## SiO2 on the polar faces of GaN, Ga atom (bonded to 1 H at 1.88 Å and 4 N at 1.97 to 2.00 Å; bonded to the added H; 4.0 Å into the GaN from the interface at the N face (000-1) of GaN) at interstitial H (charge -1; 4.6 Å into the GaN from the interface at the N face (000-1) of GaN) in a stack
HSE06 ΔSCF results
remark: atoms' shifts narrowly missed their lab check; one small model of the interface
core-level Ga 2p binding-energy shift (relative to the same atom without the defect): -0.66 eV

## amorphous In-Ga oxide (In:Ga = 1:2), Ga atom (neighbours O at 1.79, 1.80, 1.93 and 1.96 Å; nearest metal Ga at 3.05 Å; 2.15 Å from the defect) at an O vacancy (charge +2; the missing O was bonded to 1 In and 2 Ga; nearest metals In at 1.9 Å, Ga at 2.0 Å, Ga at 2.1 Å, In at 3.3 Å and In at 3.4 Å)
r²SCAN ΔSCF results
remark: not checked against measurements; a learned potential made the glass; includes a lasting rearrangement of the glass; without the cell's charged background, about 0.2 eV higher per unit of positive charge
core-level Ga 2p binding-energy shift (relative to its element's mean in the defect-free film): 0.31 eV

## amorphous In-Ga-Zn oxide (In:Ga:Zn = 2:1:1), Ga atom (neighbours O at 1.84, 1.88, 1.88 and 1.93 Å; nearest metal In at 3.16 Å), defect-free, quenched sample 6
HSE06 ΔSCF on r²SCAN geometries results
remark: not checked against measurements; a learned potential made the glass
core-level Ga 2p binding-energy shift (relative to its element's mean in the defect-free film): 0.18 eV

## amorphous InGaZnO4 (cooled at 3 K/ps), Ga atom (with a share of the trapped electrons; neighbours O at 1.86, 1.92 and 1.99 Å; nearest metal In at 2.73 Å; 1.74 Å from the defect) at an O vacancy holding one H (charge -1; as H on metal; the missing O was bonded to 2 In and 1 Ga; nearest metals Ga at 1.7 Å, In at 1.8 Å, In at 2.2 Å, Ga at 3.3 Å and Zn at 3.5 Å)
r²SCAN ΔSCF results
remark: not checked against measurements; a learned potential made the glass; it may ionize in a larger cell; metals trap two of the electrons, and in HSE06 such forms are almost never as stable as charge +1; without the cell's charged background, about 0.2 eV higher per unit of positive charge
core-level Ga 2p binding-energy shift (relative to its element's mean in the defect-free film): -0.80 eV

## alpha-aluminum(III) oxide [R$\bar{3}$c], interstitial oxygen paired with substitutional gallium on the aluminum site (O$_\text{i}$–Ga$_\text{Al}$), charge -2, atom: Ga with 7 O at 1.89 to 2.33 Å, part of the defect
r²SCAN ΔSCF results
remark: such values missed their lab check, which had only other elements
core-level Ga 2p binding-energy shift (relative to Ga on Al's site at charge 0): -0.73 eV
initial-state part of the Ga 2p shift (relative to Ga on Al's site at charge 0): -0.64 eV
final-state (screening) part of the Ga 2p shift (relative to Ga on Al's site at charge 0): -0.09 eV

## amorphous In-Ga oxide (In:Ga = 3:1), Ga atom (neighbours O at 1.81, 1.85, 1.86 and 1.86 Å; nearest metal Ga at 3.15 Å; 3.82 Å from the defect) at an O vacancy (charge +2; the missing O was bonded to 3 In and 1 Ga; nearest metals In at 2.4 Å, In at 2.4 Å, In at 2.7 Å, Ga at 3.0 Å and Ga at 3.5 Å)
LAK ΔSCF on r²SCAN geometries results
remark: not checked against measurements; a learned potential made the glass; includes a lasting rearrangement of the glass; without the cell's charged background, about 0.2 eV higher per unit of positive charge
core-level Ga 2p binding-energy shift (relative to its element's mean in the defect-free film): -0.64 eV

## amorphous mixed oxide of indium, gallium and zinc in the atomic proportions 4:1:1, Ga atom (with a share of the trapped electrons; neighbours O at 1.91, 1.91 and 1.92 Å; nearest metal Zn at 2.44 Å; 2.84 Å from the defect) at interstitial H (charge -1; as a hydroxyl; nearest metals Zn at 2.3 Å, Ga at 2.5 Å, In at 2.5 Å, Zn at 2.7 Å and Ga at 2.8 Å)
HSE06 ΔSCF on r²SCAN geometries results
remark: not checked against measurements; a learned potential made the glass; it may ionize in a larger cell; metals trap two of the electrons, and in HSE06 such forms are almost never as stable as charge +1; without the cell's charged background, about 0.2 eV higher per unit of positive charge
core-level Ga 2p binding-energy shift (relative to its element's mean in the defect-free film): -0.85 eV

## amorphous mixed oxide of indium, gallium and zinc in the atomic proportions 2:3:1, Ga atom (neighbours O at 1.84, 1.86, 1.89 and 1.95 Å; nearest metal Zn at 2.83 Å), defect-free, quenched sample 2
HSE06 ΔSCF on r²SCAN geometries results
remark: not checked against measurements; a learned potential made the glass
core-level Ga 2p binding-energy shift (relative to its element's mean in the defect-free film): 0.52 eV

## wurtzite gallium mononitride, substitutional fluorine on the nitrogen site paired with substitutional fluorine on the nitrogen site (F$_\text{N}$–F$_\text{N}$), charge +2, atom: Ga with 2 N at 1.92 to 1.93 Å, 1 F at 2.03 Å and 1 Ga at 2.45 Å, 1.6 Å from the defect
PBEsol ΔSCF on r²SCAN geometries results
remark: such values missed their lab check, which had only other elements
core-level Ga 2p binding-energy shift (relative to the perfect crystal): 0.97 eV

## pseudomorphic In0.5Ga0.5P on GaAs(001), Ga atom (bonded to 4 P at 2.38 to 2.39 Å; 2.1 Å into the In0.5Ga0.5P from the interface) in a stack
r²SCAN ΔSCF on HSE06 geometries results
remark: atoms' shifts narrowly missed their lab check; one small model of the interface; the alloy is an ordered stand-in; includes this model's interface dipole
core-level Ga 2p binding-energy shift (relative to the mean line inside the GaAs): 0.12 eV

## In-Ga-O in the amorphous phase (In:Ga at. ratio 1:1), Ga atom (with a share of the trapped electrons; neighbours O at 1.87, 1.87 and 1.96 Å; nearest metal Ga at 2.50 Å; 1.51 Å from the defect) at an O vacancy (charge 0; the missing O was bonded to 3 Ga; nearest metals Ga at 1.5 Å, Ga at 1.7 Å, Ga at 2.5 Å, In at 3.0 Å and Ga at 3.3 Å)
LAK ΔSCF on r²SCAN geometries results
remark: not checked against measurements; a learned potential made the glass
core-level Ga 2p binding-energy shift (relative to its element's mean in the defect-free film): -0.51 eV

## a-Ga$_{2}$O$_{3}$, Ga atom (neighbours O at 1.88, 1.88, 1.89, 1.94 and 2.20 Å; nearest metal Ga at 3.05 Å; 3.13 Å from the defect) at interstitial H (charge +1; as a hydroxyl; nearest metals Ga at 2.3 Å, Ga at 2.4 Å, Ga at 2.5 Å, Ga at 2.7 Å and Ga at 3.1 Å)
HSE06 ΔSCF on r²SCAN geometries results
remark: not checked against measurements; a learned potential made the glass; without the cell's charged background, about 0.2 eV higher per unit of positive charge
core-level Ga 2p binding-energy shift (relative to its element's mean in the defect-free film): 0.08 eV

## a-SiO$_{2}$/a-InGaZnO$_{4}$ stack, Ga atom (bonded to 3 O at 1.82 to 1.94 Å and 1 In at 2.59 Å; 1.5 Å from the defect's centre; 2.4 Å into the amorphous InGaZnO4 from the interface) at an O vacancy (charge 0; 1.3 Å into the amorphous InGaZnO4 from the interface) in a stack
PBEsol ΔSCF on HSE06 geometries results
remark: atoms' shifts narrowly missed their lab check; one small model of the interface; includes a wider rearrangement of the stack
core-level Ga 2p binding-energy shift (relative to the mean line inside the amorphous InGaZnO4 without the defect): -0.79 eV
initial-state part of the Ga 2p shift (relative to the mean line inside the amorphous InGaZnO4 without the defect): -0.21 eV
final-state (screening) part of the Ga 2p shift (relative to the mean line inside the amorphous InGaZnO4 without the defect): -0.58 eV

## amorphous In-Ga-Zn oxide (In:Ga:Zn = 3:2:1), Ga atom (neighbours O at 1.83, 1.85, 1.86 and 1.92 Å; nearest metal Zn at 2.79 Å; 2.92 Å from the defect) at interstitial H (charge +1; as a hydroxyl; nearest metals In at 2.5 Å, In at 2.7 Å, In at 2.7 Å, In at 2.9 Å and Ga at 2.9 Å)
LAK ΔSCF on r²SCAN geometries results
remark: not checked against measurements; a learned potential made the glass; without the cell's charged background, about 0.2 eV higher per unit of positive charge
core-level Ga 2p binding-energy shift (relative to its element's mean in the defect-free film): 0.20 eV

## amorphous In-Ga-Zn oxide (In:Ga:Zn = 1:1:2), metal with a share of the trapped electrons at an O vacancy (charge 0)
HSE06 ΔSCF on r²SCAN geometries results
remark: not checked against measurements; a learned potential made the glass; some sites include a lasting rearrangement of the glass
core-level Ga 2p binding-energy shift (relative to its element's mean in the defect-free film, mean over 14 sites where that is Ga): -0.37 eV
core-level Ga 2p binding-energy shift (relative to its element's mean in the defect-free film, lowest of 14 sites where that is Ga): -0.85 eV
core-level Ga 2p binding-energy shift (relative to its element's mean in the defect-free film, highest of 14 sites where that is Ga): 0.11 eV
scatter (1σ) of the core-level Ga 2p binding-energy shift (over 14 sites where that is Ga): 0.27 eV

## amorphous mixed oxide of indium, gallium and zinc in the atomic proportions 2:1:2, Ga atom (with a share of the trapped electrons; neighbours O at 1.86, 1.90 and 1.92 Å; nearest metal In at 2.59 Å; 2.45 Å from the defect) at interstitial H (charge -1; as a hydroxyl; nearest metals Zn at 2.3 Å, Ga at 2.5 Å, Ga at 2.5 Å, Zn at 2.6 Å and Zn at 2.8 Å)
LAK ΔSCF on r²SCAN geometries results
remark: not checked against measurements; a learned potential made the glass; metals trap two of the electrons, and in HSE06 such forms are almost never as stable as charge +1; without the cell's charged background, about 0.2 eV higher per unit of positive charge
core-level Ga 2p binding-energy shift (relative to its element's mean in the defect-free film): -0.25 eV

## HfO2 on GaAs(110), Ga atom (bonded to 4 As at 2.44 to 2.46 Å; 7.1 Å into the GaAs from the interface) in a stack
HSE06 ΔSCF results
remark: atoms' shifts narrowly missed their lab check; one small model of the interface
core-level Ga 2p binding-energy shift (relative to the mean line inside the GaAs): 0.01 eV

## non-crystalline Al$_{2}$O$_{3}$ on the ($\bar{2}$01) plane of beta-phase Ga$_{2}$O$_{3}$, Ga atom (bonded to 1 H at 1.74 Å and 3 O at 1.79 to 1.82 Å; bonded to the added H; 0.6 Å into the β-Ga2O3 from the interface) at an O vacancy with added H (charge +1; 1.0 Å into the β-Ga2O3 from the interface) in a stack
HSE06 ΔSCF results
remark: atoms' shifts narrowly missed their lab check; one small model of the interface; the glass has partly ordered
core-level Ga 2p binding-energy shift (relative to the mean line inside the β-Ga2O3 without the defect): 0.63 eV

## amorphous mixed oxide of indium, gallium and zinc in the atomic proportions 5:1:3, Ga atom (neighbours O at 1.80, 1.81, 1.82 and 1.96 Å; nearest metal Ga at 3.02 Å; 2.63 Å from the defect) at interstitial H (charge +1; as a hydroxyl; nearest metals Zn at 2.4 Å, In at 2.6 Å, Ga at 2.6 Å, In at 2.8 Å and In at 3.1 Å)
LAK ΔSCF on r²SCAN geometries results
remark: not checked against measurements; a learned potential made the glass; without the cell's charged background, about 0.2 eV higher per unit of positive charge
core-level Ga 2p binding-energy shift (relative to its element's mean in the defect-free film): 0.10 eV

## amorphous mixed oxide of indium, gallium and zinc in the atomic proportions 1:2:1, Ga atom (with a share of the trapped electrons; neighbours O at 1.85, 1.92 and 1.97 Å; nearest metal Zn at 2.44 Å; 1.44 Å from the defect) at an O vacancy holding one H (charge -1; as H on metal; the missing O was bonded to 3 Ga; nearest metals Ga at 1.4 Å, Zn at 2.0 Å, Ga at 2.3 Å, Zn at 3.0 Å and Ga at 3.2 Å)
HSE06 ΔSCF on r²SCAN geometries results
remark: not checked against measurements; a learned potential made the glass; metals trap two of the electrons, and in HSE06 such forms are almost never as stable as charge +1; without the cell's charged background, about 0.2 eV higher per unit of positive charge
core-level Ga 2p binding-energy shift (relative to its element's mean in the defect-free film): -0.63 eV

## amorphous Ga-Zn oxide (Ga:Zn = 2:1), nearest metal to an H on metal at interstitial H (charge -1)
HSE06 ΔSCF on r²SCAN geometries results
remark: not checked against measurements; a learned potential made the glass; without the cell's charged background, about 0.2 eV higher per unit of positive charge; most sites include a lasting rearrangement of the glass; most sites probably have a lower form
core-level Ga 2p binding-energy shift (relative to its element's mean in the defect-free film, mean over 4 sites where that is Ga): -0.09 eV
core-level Ga 2p binding-energy shift (relative to its element's mean in the defect-free film, lowest of 4 sites where that is Ga): -0.47 eV
core-level Ga 2p binding-energy shift (relative to its element's mean in the defect-free film, highest of 4 sites where that is Ga): 0.19 eV

## amorphous mixed oxide of indium, gallium and zinc in the atomic proportions 1:3:2, Ga atom (with a share of the trapped electrons; neighbours O at 1.92, 1.93 and 1.99 Å; nearest metal Zn at 2.52 Å; 1.44 Å from the defect) at an O vacancy (charge 0; the missing O was bonded to 1 In, 1 Ga and 1 Zn; nearest metals Ga at 1.4 Å, Zn at 1.6 Å, In at 2.4 Å, Ga at 3.1 Å and In at 3.4 Å)
LAK ΔSCF on r²SCAN geometries results
remark: not checked against measurements; a learned potential made the glass
core-level Ga 2p binding-energy shift (relative to its element's mean in the defect-free film): -0.19 eV

## amorphous In-Ga oxide (In:Ga = 1:5), Ga atom (neighbours O at 1.84, 1.86, 1.86 and 1.89 Å; nearest metal Ga at 3.00 Å), defect-free, quenched sample 2
r²SCAN ΔSCF results
remark: not checked against measurements; a learned potential made the glass
core-level Ga 2p binding-energy shift (relative to its element's mean in the defect-free film): 0.14 eV

## amorphous mixed oxide of indium, gallium and zinc in the atomic proportions 1:4:1, Ga atom (neighbours O at 1.83, 1.86 and 1.92 Å; H at 1.55 Å; nearest metal Zn at 2.95 Å; 1.55 Å from the defect) at interstitial H (charge -1; as H on metal; nearest metals Ga at 1.6 Å, Ga at 2.9 Å, Ga at 3.1 Å, In at 3.2 Å and In at 3.2 Å)
HSE06 ΔSCF on r²SCAN geometries results
remark: not checked against measurements; a learned potential made the glass; usually not the lowest form at this charge; includes a lasting rearrangement of the glass; without the cell's charged background, about 0.2 eV higher per unit of positive charge
core-level Ga 2p binding-energy shift (relative to its element's mean in the defect-free film): -0.48 eV